Computed values

formula & space group & theory & result \\
\hline
ClF$_6$IRb$_2$ & P1, No. 1 & r2SCAN meta-GGA & electrons per atom (filled shells, F 2p) 5.5; band centre from the valence band top (filled shells, F 2p) -3.71 eV \\
Ba$_2$Se$_5$Te & Cm, No. 8 & r2SCAN+rVV10 & electrons per atom (filled shells, Se 4p) 4.7; band centre from the valence band top (filled shells, Se 4p) -2.64 eV \\